(11-20) RhCoPt2 surface (space group R-3m), slab thickness = 4.0 Å
functional: DFT-PBEsol
vacuum work function: 5.02 eV

scheelite LuVO4, oxygen-site germanium, site fraction 1/16
functional: SCAN
remark: doubtful: differences from other cells or methods may come from unequal k-meshes, smearings or other settings
largest atomic spin magnetic moment: 1.735 Bohr magnetons

MnNiS4 (space group C2/m), nanosheet, 2 monolayers
functional: r2SCAN+rVV10
vacuum work function: 5.95 eV

Sr2AuCu (space group P21/m)
functional: DFT-HSE06
electronic density of states near the Fermi level (within about 0.4 eV): 0.456 states/eV per atom

TaMoSi2C4 (space group P3m1)
functional: PET-OMat-S (machine-learned potential)
ΔH_f: 0.10 eV atom⁻¹

GaAl7P3As5 (space group Pm), neutral aluminum vacancy defect (site 7 of 7), 32-site supercell, all Δμ = 0 relative to the elemental phases
functional: DFT (LDA)
remark: doubtful: it includes the strain energy of another functional's geometry
formation energy E_f: 4.36 eV

MgScNiCu (space group F-43m), neutral Cu vacancy, 32-atom cell, from the pure elements
functional: DFT-r2SCAN
formation energy E_f: 0.67 eV

Sr6NbO8 (space group I4/mmm), oxygen-site sulfur (6-fold site), site fraction 1/16
functional: optPBE-vdW
electronic density of states near the Fermi level (within about 0.4 eV): 0.453 states/eV per atom

SrMgAgAl2 (space group Imm2)
functional: PET-OMat-S (machine-learned potential)
remark: without LO-TO splitting
top zone-centre optical mode: 273 1/cm

Ti2Ge (space group P31m), germanium-site aluminum (site 1 of 2), site fraction 1/9
functional: DFT-r2SCAN
electronic density of states near the Fermi level (within about 0.4 eV): 0.698 states/eV per atom

ScVAu4 (space group P4/mmm)
functional: PET-OMat-S (machine-learned potential)
V/N: 17.7 Å^3/atom

MgHfRh4Zn2 (space group P4/mmm), neutral zinc vacancy defect (site 2 of 2), calculated in a cell of 32 atoms
functional: DFT-r2SCAN
electronic density of states near the Fermi level (within about 0.4 eV): 0.434 states/eV per atom

Au4In2SnSb (space group I4/mmm)
functional: r2SCAN+D3(BJ)+SOC
calculated bandgap energy: 0.00 eV

Ru4FeGa5 (space group P4/mmm)
functional: PET-OMat-S (machine-learned potential)
V/N: 13.7 Å^3/atom

Pt3Ag5 (space group R-3m), Cu substituting for Ag (site 1 of 3), 1 in 20
functional: DFT-r2SCAN
unit-cell edge length a: 5.632 Å
unit-cell edge length c: 14.10 Å
average distance from the dopant site to its 12 nearest neighbors: 2.795 Å
relative change in volume per atom: -0.954 %

Sr2Au3Ga (space group Pmm2)
functional: DFT-PBEsol
Debye characteristic temperature from elastic data: 161.4 K